First-principles data

TlCr2Te4 (space group R-3m) by r2SCAN+rVV10 => interlayer sliding barrier 5.36 meV/Å^2, barrier height for layer gliding (at the higher-barrier gap where there are two) 5.36 meV/Å^2